CoRhS₄ (P2₁/c, #14) by r2SCAN meta-GGA -> absorption length at 30.4 nm (TDDFT) 33.5 nm, absorption length at 58.4 nm (TDDFT) 7.6 nm, 30.4 nm reflectivity calculated with time-dependent DFT 0.60 %, 58.4 nm reflectivity calculated with time-dependent DFT 29.4 %
Zr₄CN₃ (R3̄m, #166) by r2SCAN meta-GGA -> absorption length at 30.4 nm (TDDFT) 6.8 nm, absorption length at 58.4 nm (TDDFT) 8.2 nm, 30.4 nm reflectivity calculated with time-dependent DFT 8.58 %, 58.4 nm reflectivity calculated with time-dependent DFT 21.5 %